rev-vdW-DF2 gives the band of the O-H stretch of hydrogen-bonded OH bonded to Si (the higher in wavenumber of 2 such; one mode per cell) at the reacting site after the step O-H* + SiMe3(NC4H8) → O-SiMe2(NC4H8)* + CH4 on α-cristobalite SiO₂(101) surface with 4.9 single silanol groups per nm² (1.6 nm² surface cell) (remark: such values missed their lab check in r2SCAN+rVV10; the product may have lower forms) a wave number (harmonic) of 3372 cm-1.